the gas-phase insertion SiH2I2 + GeH2 → GeH3SiHI2 was studied in PBE0-D3(BJ)//ωB97X-D3(BJ) (remark: the same calculation in ωB97M-V missed its lab check on activation energies; part of the path wasn't followed, so the barrier may be higher), where its enthalpy barrier at 298 K for the singlet channel relative to the free reactants equals -39.6 kJ/mol. Se site substituted by CH in free-standing 2D 1T-ZrSe2 was studied in r2SCAN+rVV10 (remark: such values missed their lab check), where its (+/-) charge transition level above the VBM equals -0.02 eV, its (+/-) charge transition level below the CBM equals 0.86 eV and its ε(+1/-1) vs. vacuum equals -6.01 eV. Within r2SCAN on r2SCAN+rVV10 geometries, one He atom in As2Se3 glass (at the minimum-energy site of one simulation cell, centre 2.81 Å from the closest atom of the guest-free glass, closest contact He···Se = 3.12 Å) (remark: not checked against measurements; a learned potential made the glass) is found to have a gas insertion energy E_ins (w.r.t. the free gas, negative for binding) of 0.08 eV. the reaction Ni(Me-amd)2(g) + Al(C2H5)3(g) → Ni(s) + Al(Me-amd)(C2H5)2(g) + CH3NC(CH3)NCH2(g) + C2H6(g) (Me-amd: N,N'-dimethylacetamidinate) was studied in r2SCAN+rVV10//rev-vdW-DF2 (remark: this method missed its lab check, putting depositions too far uphill), where its electronic reaction energy ΔEr equals -1.84 eV, its reaction Gibbs energy at 200 °C with all gaseous species at partial pressures of 1 bar equals -2.50 eV, its reaction Gibbs energy at 300 °C with all gaseous species at partial pressures of 1 bar equals -2.63 eV and its reaction Gibbs energy at 400 °C with all gaseous species at partial pressures of 1 bar equals -2.76 eV. Within PBEsol on r2SCAN geometries, Be migration by the interstitial mechanism in MoC in P-6m2 (remark: not checked against measurements) is found to have an in-plane migration barrier, (001) plane of 4.35 eV, an upper-bound activation energy for migration in three dimensions of 6.12 eV and a transition-state solution energy of Be, highest saddle, vs. elemental bulk Be of 4.75 eV. the reaction Cu(CF2C(O)CHC(CF3)O)(cod)* → Cu(cod)* + CF2C(O)CHC(CF3)O* on Al/Cu-terminated η2-CuAl(001) (axes b < c < a) (cod: 1,5-cyclooctadiene) was studied in optB88-vdW//rev-vdW-DF2 (remark: the same calculation in rev-vdW-DF2 missed its lab check), where its Ea from the adsorbed reactant equals 0.38 eV. The band of the Si-O stretch of OH bonded to Si (mixed with the motion of the slab's own bonds; the lower in wavenumber of 2 such; one mode per cell) at the reacting site before the step O-H* + (O)2Hf(C5H5)(NMe2)* → (O)3Hf(C5H5)* + HNMe2 (earlier: HfCp(NMe2)3 binds at O-H and loses NMe2 as HNMe2, then the grafted group loses NMe2 as HNMe2 to another O-H) on amorphous SiO2 with 4.1 OH per nm² (1.5 nm² cell) was studied in r2SCAN+rVV10 (remark: not checked against measurements; one small patch, and a learned potential made the glass), where its surface-normal component of the infrared intensity per cell equals 0.4 km/mol. the elementary step MoF5* → MoF4* + F* on Si-terminated MoSi2(112) (tetragonal phase) at an initial F* coverage of 14.5 nm⁻² (1.24 nm² surface supercell) was studied in rev-vdW-DF2 (remark: this method missed its lab check on clean surfaces' barriers; the surface itself rearranges; the layer rearranges into a lower form than its reference; an adsorbed state may be short-lived; it may split as it lands; the layer has a lower arrangement that the search missed; counts from the reactant's rearranged layer; the top may be too high, as its layer is in a higher form than the reactant's; may include a further rebuilding of the surface), where its Ea from the adsorbed reactant equals 1.60 eV.